We ran DD-RSH-CAM on a B_{Si} center in silicon carbodiimide nitride (space group Aea2) (remark: a lower state may be missing; this method missed its lab check on levels) and found that its ZPL position for electron capture by a center of charge 0 is 4.86 eV, its dFC (electron capture, initial charge state 0) is 1.27 eV, its mean phonon energy of the q → q − 1 electron-capture transition with q = 0 is 95 meV, its classical barrier height Eb for radiationless electron capture at defect charge 0 is 2.54 eV, its luminescence peak if a centre of charge 0 captures an electron radiatively is 3.59 eV and its FWHM at 300 K of the luminescence from electron capture by a centre of charge 0 is 0.84 eV.
We ran DFT-HSE06 on a Mo_{i} center in tetraboron carbide (space group Cm) (remark: a lower state may be missing; a charge may not be stable; this method missed its lab check on levels) and found that its ZPL position for electron capture by a center of charge +1 is 2.36 eV, its dFC (electron capture, initial charge state +1) is 0.15 eV, its mean phonon energy of the q → q − 1 electron-capture transition with q = +1 is 91 meV, its lower bound on the Huang–Rhys factor S for electron capture in charge state +1 is 1.6, its classical barrier height Eb for radiationless electron capture at defect charge +1 is 8.45 eV and its luminescence peak if a centre of charge +1 captures an electron radiatively is 2.22 eV.
When a B_{O} center in cubic dysprosium(III) oxide is calculated with r²SCAN with HSE06 band edges (remark: an unsure finite-size correction; a charge may not be stable), the ZPL position for electron capture by a center of charge +4 is 2.84 eV, the dFC (electron capture, initial charge state +4) is 1.44 eV and the FWHM at 300 K of the luminescence from electron capture by a centre of charge +4 is 0.67 eV.
When a Mo_{Be} center in α-beryllia is calculated with DD-RSH-CAM, the ZPL position for electron capture by a center of charge +2 is 6.47 eV, the dFC (electron capture, initial charge state +2) is 1.51 eV, the mean phonon energy of the q → q − 1 electron-capture transition with q = +2 is 109 meV, the lower bound on the Huang–Rhys factor S for electron capture in charge state +2 is 13.8, the classical barrier height Eb for radiationless electron capture at defect charge +2 is 4.07 eV and the luminescence peak if a centre of charge +2 captures an electron radiatively is 4.96 eV.
We ran DFT-HSE06 on a Mg_{Ta} center in anosovite-type tritantalum pentanitride (on the 8f site with 6 N neighbours at a mean 2.09 Å) and found that its ZPL position for electron capture by a center of charge +1 is 1.19 eV, its dFC (electron capture, initial charge state +1) is 0.84 eV, its mean phonon energy of the q → q − 1 electron-capture transition with q = +1 is 104 meV and its classical barrier height Eb for radiationless electron capture at defect charge +1 is 0.04 eV.
We ran r²SCAN+rVV10 with HSE06 band edges on a Pd_{i} center in hexagonal boron nitride (remark: a lower state may be missing) and found that its ZPL position for electron capture by a center of charge +1 is 3.98 eV, its dFC (electron capture, initial charge state +1) is 0.52 eV, its mean phonon energy of the q → q − 1 electron-capture transition with q = +1 is 95 meV, its classical barrier height Eb for radiationless electron capture at defect charge +1 is 5.83 eV and its FWHM at 300 K of the luminescence from electron capture by a centre of charge +1 is 0.54 eV.
We ran r²SCAN+rVV10 with HSE06 band edges on a C_{i} center in CdI2-type hafnium disulphide (remark: a lower state may be missing; a charge may not be stable) and found that its zero-phonon energy for hole capture at a centre of charge -1 is 0.96 eV, its relaxation energy for hole capture in charge state -1 is 0.63 eV, its average phonon energy ⟨ħω⟩ for hole trapping at a defect of charge -1 is 40 meV and its ΔEb (classical, nonradiative hole capture, q = -1) is 0.05 eV.
When an Al_{Zr} center in polar orthorhombic zirconium oxide is calculated with r²SCAN with HSE06 band edges (remark: this method missed its lab check on levels), the ZPL position for electron capture by a center of charge 0 is 4.36 eV, the dFC (electron capture, initial charge state 0) is 1.24 eV, the mean phonon energy of the q → q − 1 electron-capture transition with q = 0 is 55 meV, the lower bound on the Huang–Rhys factor S for electron capture in charge state 0 is 22.5, the classical barrier height Eb for radiationless electron capture at defect charge 0 is 1.96 eV and the FWHM at 300 K of the luminescence from electron capture by a centre of charge 0 is 0.70 eV.
We ran DFT-HSE06 on interstitial Ar in 3C-SiC (space group F-43m) (remark: the carriers may be the host's own; a lower state may be missing; this method missed its lab check on levels) and found that its zero-phonon energy for hole capture at a centre of charge +1 is 1.44 eV, its relaxation energy for hole capture in charge state +1 is 0.29 eV, its average phonon energy ⟨ħω⟩ for hole trapping at a defect of charge +1 is 90 meV, its Huang–Rhys factor S (lower bound, hole capture, q = +1) is 3.3, its ΔEb (classical, nonradiative hole capture, q = +1) is 1.11 eV and its emission maximum assuming radiative hole capture by a center of charge +1 is 1.14 eV.
We ran r²SCAN with HSE06 band edges on interstitial As in alpha-Ga2O3 (space group R-3c) (remark: a lower state may be missing; the guest may have taken a host atom's site; an unsure finite-size correction) and found that its zero-phonon energy for hole capture at a centre of charge +4 is 2.58 eV and its relaxation energy for hole capture in charge state +4 is 1.86 eV.
We ran r²SCAN with HSE06 band edges on C on Si's site in β-Si3N4 (space group P63/m) (remark: a charge may not be stable) and found that its zero-phonon energy for hole capture at a centre of charge -1 is 4.23 eV, its relaxation energy for hole capture in charge state -1 is 1.43 eV, its average phonon energy ⟨ħω⟩ for hole trapping at a defect of charge -1 is 66 meV, its Huang–Rhys factor S (lower bound, hole capture, q = -1) is 21.6, its ΔEb (classical, nonradiative hole capture, q = -1) is 1.37 eV and its FWHM at 300 K of the luminescence from hole capture by a centre of charge -1 is 0.78 eV.
We ran DD-RSH-CAM on a Ca_{Al} center in wurtzite aluminium nitride (space group P6_3mc) (remark: a lower state may be missing; this method missed its lab check on levels) and found that its ZPL position for electron capture by a center of charge 0 is 4.70 eV, its dFC (electron capture, initial charge state 0) is 0.90 eV, its mean phonon energy of the q → q − 1 electron-capture transition with q = 0 is 77 meV, its lower bound on the Huang–Rhys factor S for electron capture in charge state 0 is 11.7, its classical barrier height Eb for radiationless electron capture at defect charge 0 is 4.02 eV and its luminescence peak if a centre of charge 0 captures an electron radiatively is 3.80 eV.
We ran r²SCAN with HSE06 band edges + a polaron self-interaction correction on a La_{Al} center in corundum (aluminium oxide) and found that its ZPL position for electron capture by a center of charge +1 is 6.61 eV, its dFC (electron capture, initial charge state +1) is 1.49 eV, its mean phonon energy of the q → q − 1 electron-capture transition with q = +1 is 89 meV, its lower bound on the Huang–Rhys factor S for electron capture in charge state +1 is 16.7, its classical barrier height Eb for radiationless electron capture at defect charge +1 is 4.42 eV and its FWHM at 300 K of the luminescence from electron capture by a centre of charge +1 is 0.89 eV.
When a P_{i} center in GeAsSe (space group Pnna) is calculated with r²SCAN+rVV10 with HSE06 band edges (remark: a lower state may be missing), the ZPL position for electron capture by a center of charge 0 is 1.24 eV, the dFC (electron capture, initial charge state 0) is 0.28 eV, the mean phonon energy of the q → q − 1 electron-capture transition with q = 0 is 19 meV, the lower bound on the Huang–Rhys factor S for electron capture in charge state 0 is 14.7, the classical barrier height Eb for radiationless electron capture at defect charge 0 is 0.84 eV and the FWHM at 300 K of the luminescence from electron capture by a centre of charge 0 is 0.29 eV.
We ran DFT-HSE06 on interstitial Ta in zinc-blende AlAs (space group F-43m) (remark: a lower state may be missing; this method missed its lab check on levels) and found that its zero-phonon energy for hole capture at a centre of charge +1 is 1.12 eV, its relaxation energy for hole capture in charge state +1 is 0.19 eV, its average phonon energy ⟨ħω⟩ for hole trapping at a defect of charge +1 is 41 meV, its Huang–Rhys factor S (lower bound, hole capture, q = +1) is 4.8, its ΔEb (classical, nonradiative hole capture, q = +1) is 1.10 eV and its emission maximum assuming radiative hole capture by a center of charge +1 is 0.92 eV.
We ran DD-RSH-CAM on a W_{Ge} center in cristobalite-like germanium(IV) selenide (space group I-42d) and found that its ZPL position for electron capture by a center of charge +1 is 1.66 eV, its dFC (electron capture, initial charge state +1) is 0.31 eV, its mean phonon energy of the q → q − 1 electron-capture transition with q = +1 is 26 meV, its lower bound on the Huang–Rhys factor S for electron capture in charge state +1 is 11.8, its classical barrier height Eb for radiationless electron capture at defect charge +1 is 1.47 eV and its luminescence peak if a centre of charge +1 captures an electron radiatively is 1.35 eV.
When a W_{Al} center in ordered Ga0.125Al0.875N (space group Cm) (an ordered alloy, on the 4b site with 4 N neighbours at a mean 1.89 Å) is calculated with DD-RSH-CAM, the ZPL position for electron capture by a center of charge +2 is 3.34 eV, the dFC (electron capture, initial charge state +2) is 0.79 eV, the mean phonon energy of the q → q − 1 electron-capture transition with q = +2 is 96 meV, the lower bound on the Huang–Rhys factor S for electron capture in charge state +2 is 8.3, the classical barrier height Eb for radiationless electron capture at defect charge +2 is 2.05 eV and the luminescence peak if a centre of charge +2 captures an electron radiatively is 2.55 eV.
When La on W's site in 2H-WS2 (space group P63/mmc) is calculated with DD-RSH-CAM (remark: the carriers may be the host's own; not converged with the cell's size; this method missed its lab check on levels), the ZPL position for electron capture by a center of charge 0 is 1.26 eV, the dFC (electron capture, initial charge state 0) is 0.02 eV, the luminescence peak if a centre of charge 0 captures an electron radiatively is 1.24 eV and the FWHM at 300 K of the luminescence from electron capture by a centre of charge 0 is 0.08 eV.
We ran DFT-HSE06 on a N_{i} center in zinc-blende indium(III) arsenide (remark: a lower state may be missing; this method missed its lab check on levels) and found that its zero-phonon energy for hole capture at a centre of charge 0 is 0.27 eV.
When interstitial Cu in HfO2 (space group Pca21) is calculated with DFT-HSE06 (remark: a lower state may be missing; the carriers may be the host's own; this method missed its lab check on levels), the ZPL position for electron capture by a center of charge +2 is 4.01 eV, the dFC (electron capture, initial charge state +2) is 1.29 eV, the mean phonon energy of the q → q − 1 electron-capture transition with q = +2 is 68 meV, the lower bound on the Huang–Rhys factor S for electron capture in charge state +2 is 19.1, the classical barrier height Eb for radiationless electron capture at defect charge +2 is 1.43 eV and the luminescence peak if a centre of charge +2 captures an electron radiatively is 2.72 eV.
When an Au_{Ga} center in wurtzite gallium(III) nitride (space group P6_3mc) is calculated with DFT-HSE06, the ZPL position for electron capture by a center of charge 0 is 1.67 eV, the dFC (electron capture, initial charge state 0) is 0.41 eV, the mean phonon energy of the q → q − 1 electron-capture transition with q = 0 is 68 meV, the lower bound on the Huang–Rhys factor S for electron capture in charge state 0 is 6.0, the classical barrier height Eb for radiationless electron capture at defect charge 0 is 0.96 eV and the luminescence peak if a centre of charge 0 captures an electron radiatively is 1.26 eV.
When interstitial Al in 2H-MoS2 (space group P63/mmc) is calculated with DD-RSH-CAM (remark: a lower state may be missing; this method missed its lab check on levels), the ZPL position for electron capture by a center of charge +2 is 1.07 eV, the dFC (electron capture, initial charge state +2) is 0.03 eV, the luminescence peak if a centre of charge +2 captures an electron radiatively is 1.05 eV and the FWHM at 300 K of the luminescence from electron capture by a centre of charge +2 is 0.09 eV.
We ran DFT-HSE06 on a Mo_{Al} center in YAG (yttrium aluminum garnet) (space group Ia-3d) (on the 16a site with 6 O neighbours at a mean 1.92 Å) and found that its zero-phonon energy for hole capture at a centre of charge 0 is 3.51 eV, its relaxation energy for hole capture in charge state 0 is 1.07 eV, its average phonon energy ⟨ħω⟩ for hole trapping at a defect of charge 0 is 80 meV, its Huang–Rhys factor S (lower bound, hole capture, q = 0) is 13.4, its ΔEb (classical, nonradiative hole capture, q = 0) is 1.40 eV and its emission maximum assuming radiative hole capture by a center of charge 0 is 2.44 eV.
When a Sb_{B} center in cubic boron monoarsenide (space group F-43m) is calculated with DD-RSH-CAM, the zero-phonon energy for hole capture at a centre of charge +1 is 0.93 eV, the relaxation energy for hole capture in charge state +1 is 0.08 eV, the average phonon energy ⟨ħω⟩ for hole trapping at a defect of charge +1 is 45 meV, the Huang–Rhys factor S (lower bound, hole capture, q = +1) is 1.7, the ΔEb (classical, nonradiative hole capture, q = +1) is 2.32 eV and the emission maximum assuming radiative hole capture by a center of charge +1 is 0.85 eV.